First-principles data

## fourth transition state in the aqueous cleavage of the Si-N bond of Si(OSiH3)(NH2)2-NHSiH3 (a cluster model of silicon oxynitride) by HF with H3PO4, 3 further explicit waters, etchant at 1 mol/L, its parts already together, associative path; at this point: 2 H transfers
ωB97M-V/SMD//B3LYP-D4 results
bond order (Wiberg) of the Si–N linkage to the departing fragment: 0.59
IAO charge on the central Si atom: 1.79 e
IAO partial charge of the leaving nitrogen atom: -1.08 e

## the first transition state in the aqueous cleavage of the Si-N bond of Si(NH2)(OH)2-NHSiH3 (a cluster model of silicon nitride) by two HF, 3 further explicit waters, etchant at 1 mol/L, its parts already together, associative path; at this point: Si-F forms and H transfer
ωB97M-V/SMD//B3LYP-D4 results
bond order (Wiberg) of the Si–N linkage to the departing fragment: 0.81
IAO charge on the central Si atom: 1.86 e
IAO partial charge of the leaving nitrogen atom: -1.20 e
Wiberg index of the developing Si···F bond: 0.13

## fourth intermediate in the aqueous cleavage of the Si-N bond of Si(NHSiH3)2F-NHSiH3 (a cluster model of silicon nitride) by acid hydrolysis with H3O⁺, 3 further explicit waters, etchant at 1 mol/L, associative path; at this point: adduct
ωB97M-V/SMD//B3LYP-D4 results
bond order (Wiberg) of the Si–N linkage to the departing fragment: 0.44
IAO charge on the central Si atom: 1.81 e
IAO partial charge of the leaving nitrogen atom: -0.94 e
new-bond Si–O Wiberg index: 0.74

## silicon nitride cluster Si(NHSiH3)(OH)2-NHSiH3, first transition state of aqueous Si-N bond cleavage by acid hydrolysis with H3O⁺, 3 further explicit waters, etchant at 1 mol/L, associative path; at this point: Si-O forms
ωB97M-V/SMD//B3LYP-D4 results
bond order (Wiberg) of the Si–N linkage to the departing fragment: 0.48
IAO partial charge of the leaving nitrogen atom: -0.94 e
Wiberg index of the developing Si···O bond: 0.20

## second intermediate in the aqueous cleavage of the Si-N bond of SiF3-NHSiF3 (a cluster model of silicon nitride) by water, 3 further explicit waters, in pure water, associative path; at this point: adduct
ωB97M-V/SMD//B3LYP-D4 results
bond order (Wiberg) of the Si–N linkage to the departing fragment: 0.70
IAO charge on the central Si atom: 1.99 e
IAO partial charge of the leaving nitrogen atom: -1.22 e
new-bond Si–O Wiberg index: 0.67

## third transition state in the aqueous cleavage of the Si-N bond of Si(NH2)3-NHBH2 (a cluster model of SiBN) by water (helped by H3PO4), 3 further explicit waters, etchant at 1 mol/L, associative path; at this point: H transfer
ωB97M-V/SMD//B3LYP-D4 results
bond order (Wiberg) of the Si–N linkage to the departing fragment: 0.71
IAO charge on the central Si atom: 1.78 e
IAO partial charge of the leaving nitrogen atom: -0.95 e

## third intermediate in the aqueous cleavage of the Si-N bond of SiF3-NHSiH3 (a cluster model of silicon nitride) by F⁻, 2 further explicit waters, etchant at 1 mol/L, associative path; at this point: adduct
ωB97M-V/SMD//B3LYP-D4 results
bond order (Wiberg) of the Si–N linkage to the departing fragment: 0.39
IAO charge on the central Si atom: 1.97 e
IAO partial charge of the leaving nitrogen atom: -0.94 e
new-bond Si–O Wiberg index: 0.55

## the fourth transition state in the aqueous cleavage of the Si-N bond of Si(CH3)(NH2)2-NHSiH3 (a cluster model of SiCN) by two HF, 3 further explicit waters, etchant at 1 mol/L, its parts already together, associative path; at this point: H transfer
ωB97M-V/SMD//B3LYP-D4 results
bond order (Wiberg) of the Si–N linkage to the departing fragment: 0.51
IAO charge on the central Si atom: 1.74 e
IAO partial charge of the leaving nitrogen atom: -1.04 e

## first intermediate in the aqueous hydrolysis of the Si-N bond of SiF3-N(SiH3)2 (a cluster model of silicon nitride), no further explicit waters, etchant at 1 mol/L, associative path; at this point: adduct
ωB97M-V/SMD//B3LYP-D4 results
bond order (Wiberg) of the Si–N linkage to the departing fragment: 0.79
IAO charge on the central Si atom: 2.01 e
IAO partial charge of the leaving nitrogen atom: -1.35 e
new-bond Si–O Wiberg index: 0.27

## first intermediate in the aqueous cleavage of the Si-N bond of Si(SiH3)3-NHSiH3 (a cluster model of silicon-rich nitride) by F⁻, 3 further explicit waters, etchant at 1 mol/L, associative path; at this point: adduct
ωB97M-V/SMD//B3LYP-D4 results
bond order (Wiberg) of the Si–N linkage to the departing fragment: 0.75
IAO charge on the central Si atom: 0.66 e
IAO partial charge of the leaving nitrogen atom: -1.13 e
new-bond Si–F Wiberg index: 0.28

## first transition state in water for Si-N bond scission in the SiN cluster model Si(OH)3-NHSi(OH)3 by HF in combination with H3PO4, 3 further explicit waters, etchant at 1 mol/L, its parts already together, associative path; at this point: Si-F forms and 2 H transfers
ωB97M-V/SMD//B3LYP-D4 results
bond order (Wiberg) of the Si–N linkage to the departing fragment: 0.49
IAO charge on the central Si atom: 1.89 e
IAO partial charge of the leaving nitrogen atom: -0.97 e
Wiberg index of the developing Si···F bond: 0.19

## intermediate, Si-N cleavage in Si(OH)2F-NHSiH3 by H2F3⁻ (aq), SiN_x cluster model, 3 further explicit waters, etchant at 1 mol/L, associative path; at this point: adduct
ωB97M-V/SMD//B3LYP-D4 results
bond order (Wiberg) of the Si–N linkage to the departing fragment: 0.42
IAO charge on the central Si atom: 1.94 e
IAO partial charge of the leaving nitrogen atom: -0.95 e

## intermediate IM1 of aqueous-phase Si-N bond hydrolysis facilitated by H3PO4 in the Si3N4 model cluster SiF3-NHSi(OH)3, 3 further explicit waters, etchant at 1 mol/L, associative path; at this point: adduct
ωB97M-V/SMD//B3LYP-D4 results
bond order (Wiberg) of the Si–N linkage to the departing fragment: 0.77
IAO charge on the central Si atom: 1.98 e
IAO partial charge of the leaving nitrogen atom: -1.21 e
new-bond Si–O Wiberg index: 0.46

## third transition state in the aqueous cleavage of the Si-N bond of Si(OSiH3)(NH2)2-NHSiH3 (a cluster model of silicon oxynitride) by H2F3⁻, 3 further explicit waters, etchant at 1 mol/L, associative path; at this point: Si-F forms
ωB97M-V/SMD//B3LYP-D4 results
bond order (Wiberg) of the Si–N linkage to the departing fragment: 0.78
IAO charge on the central Si atom: 1.81 e
IAO partial charge of the leaving nitrogen atom: -1.16 e
Wiberg index of the developing Si···F bond: 0.10

## TS3 for Si-N bond rupture in Si(NH2)3-N(CH3)SiH3, a cluster representing SiCN, by HF together with H3O⁺ in aqueous solution, 3 further explicit waters, etchant at 1 mol/L, its parts already together, associative path; at this point: 2 H transfers
ωB97M-V/SMD//B3LYP-D4 results
bond order (Wiberg) of the Si–N linkage to the departing fragment: 0.76

## third activated complex formed as the H2PO4⁻ ion breaks the Si–N bond of Si(NH2)2F-N(SiH3)2 (a cluster mimicking silicon nitride) in aqueous solution, 3 further explicit waters, etchant at 1 mol/L, associative path; at this point: Si-O forms and H transfer
ωB97M-V/SMD//B3LYP-D4 results
bond order (Wiberg) of the Si–N linkage to the departing fragment: 0.71
IAO charge on the central Si atom: 1.83 e
IAO partial charge of the leaving nitrogen atom: -1.34 e
Wiberg index of the developing Si···O bond: 0.07

## fifth transition state in the aqueous cleavage of the Si-N bond of Si(NH2)2(OH)-NHSiH3 (a cluster model of silicon nitride) by acid hydrolysis with H3O⁺, 2 further explicit waters, etchant at 1 mol/L, associative path; at this point: Si-N breaks
ωB97M-V/SMD//B3LYP-D4 results
bond order (Wiberg) of the Si–N linkage to the departing fragment: 0.17
IAO charge on the central Si atom: 1.82 e
IAO partial charge of the leaving nitrogen atom: -0.98 e

## the fifth intermediate in the aqueous cleavage of the Si-N bond of Si(NHSiH3)(NH2)2-NHSiH3 (a cluster model of silicon nitride) by HF2⁻ with NH4⁺, 3 further explicit waters, etchant at 1 mol/L, its parts already together, associative path; at this point: adduct
ωB97M-V/SMD//B3LYP-D4 results
bond order (Wiberg) of the Si–N linkage to the departing fragment: 0.43
IAO charge on the central Si atom: 1.79 e
IAO partial charge of the leaving nitrogen atom: -0.94 e

## fourth transition state in the aqueous cleavage of the Si-N bond of Si(OPO(OH)2)(OH)2-NHSiH3 (a cluster model of nitride in phosphoric acid) by HF with H3PO4, 3 further explicit waters, etchant at 1 mol/L, its parts already together, associative path; at this point: Si-N breaks
ωB97M-V/SMD//B3LYP-D4 results
bond order (Wiberg) of the Si–N linkage to the departing fragment: 0.20
IAO charge on the central Si atom: 1.95 e
IAO partial charge of the leaving nitrogen atom: -0.98 e

## TS2 for Si–N bond cleavage of Si(NH2)(OH)2–N(SiH3)2 by H3PO4/H3O⁺ in water, a cluster model of Si₃N₄, 3 further explicit waters, etchant at 1 mol/L, its parts already together, associative path; at this point: 2 H transfers
ωB97M-V/SMD//B3LYP-D4 results
bond order (Wiberg) of the Si–N linkage to the departing fragment: 0.56
IAO charge on the central Si atom: 1.81 e
IAO partial charge of the leaving nitrogen atom: -1.27 e

## third activated complex formed as the HF2⁻ ion breaks the Si–N bond of SiF3-NHSiH3 (a cluster mimicking silicon nitride) in aqueous solution, 1 further explicit water, etchant at 1 mol/L, associative path; at this point: Si-N breaks
ωB97M-V/SMD//B3LYP-D4 results
bond order (Wiberg) of the Si–N linkage to the departing fragment: 0.03
IAO charge on the central Si atom: 2.05 e
IAO partial charge of the leaving nitrogen atom: -1.03 e

## the second intermediate in the aqueous cleavage of the Si-N bond of Si(OH)2F-NHSiH3 (a cluster model of silicon nitride) by HO2⁻ (keeping its O-O bond), 3 further explicit waters, etchant at 1 mol/L, associative path; at this point: adduct
ωB97M-V/SMD//B3LYP-D4 results
bond order (Wiberg) of the Si–N linkage to the departing fragment: 0.44
IAO charge on the central Si atom: 1.88 e
IAO partial charge of the leaving nitrogen atom: -0.98 e

## second transition state in the aqueous cleavage of the Si-N bond of SiCl(OH)2-NHSiH3 (a cluster model of nitride with leftover Cl) by OH⁻ with N(CH3)4⁺, 3 further explicit waters, etchant at 1 mol/L, its parts already together, associative path; at this point: H transfer
ωB97M-V/SMD//B3LYP-D4 results
bond order (Wiberg) of the Si–N linkage to the departing fragment: 0.52
IAO charge on the central Si atom: 1.70 e
IAO partial charge of the leaving nitrogen atom: -1.02 e

## first intermediate in the aqueous cleavage of the Si-N bond of Si(OPO(OH)2)(OH)2-NHSiH3 (a cluster model of nitride in phosphoric acid) by HF with H3PO4, 3 further explicit waters, etchant at 1 mol/L, its parts already together, associative path; at this point: adduct
ωB97M-V/SMD//B3LYP-D4 results
bond order (Wiberg) of the Si–N linkage to the departing fragment: 0.43
IAO charge on the central Si atom: 1.87 e
IAO partial charge of the leaving nitrogen atom: -0.93 e

## third transition state in the aqueous cleavage of the Si-N bond of Si(NH2)2(OH)-NH2 (a cluster model of silicon nitride) by HO2⁻ (keeping its O-O bond), 3 further explicit waters, etchant at 1 mol/L, associative path; at this point: H transfer
ωB97M-V/SMD//B3LYP-D4 results
bond order (Wiberg) of the Si–N linkage to the departing fragment: 0.37
IAO charge on the central Si atom: 1.74 e
IAO partial charge of the leaving nitrogen atom: -0.77 e

## the third transition state in the aqueous cleavage of the Si-N bond of Si(NHSiH3)F2-NHSiH3 (a cluster model of silicon nitride) by HF2⁻, 3 further explicit waters, etchant at 1 mol/L, associative path; at this point: Si-O forms
ωB97M-V/SMD//B3LYP-D4 results
bond order (Wiberg) of the Si–N linkage to the departing fragment: 0.50
IAO charge on the central Si atom: 1.93 e
IAO partial charge of the leaving nitrogen atom: -0.94 e
Wiberg index of the developing Si···O bond: 0.10

## intermediate IM2 in the attack of HF on SiF3-N(CH3)2 (a molecular model of SiCN) leading to Si–N cleavage in water, 3 further explicit waters, etchant at 1 mol/L, associative path; at this point: adduct
ωB97M-V/SMD//B3LYP-D4 results
bond order (Wiberg) of the Si–N linkage to the departing fragment: 0.47
IAO charge on the central Si atom: 2.05 e
IAO partial charge of the leaving nitrogen atom: -0.50 e

## SiF3-N(SiH3)2 cluster model of silicon nitride at the fourth transition state of its aqueous Si-N bond cleavage by HF, 4 further explicit waters, etchant at 1 mol/L, associative path; at this point: Si-N breaks
ωB97M-V/SMD//B3LYP-D4 results
bond order (Wiberg) of the Si–N linkage to the departing fragment: 0.04
IAO charge on the central Si atom: 2.06 e
IAO partial charge of the leaving nitrogen atom: -1.18 e